Simulation summary

GdNi₂O₄ (space group No. 227), (210) face
functional: DFT (r2SCAN)
specific surface energy: 1.3 J/m²

BaSb₂Te₄ (space group No. 14), (111̄) face
functional: DFT (r2SCAN)
remark: perhaps lowered by a distortion
specific surface energy: 0.2 J/m²

NaSrNbVO₆ (space group No. 43), (110) face
functional: DFT-PBEsol
specific surface energy: 1.0 J/m²

Gd₂Hf₂O₇ (space group No. 227), (211) face
functional: DFT (r2SCAN)
specific surface energy: 1.9 J/m²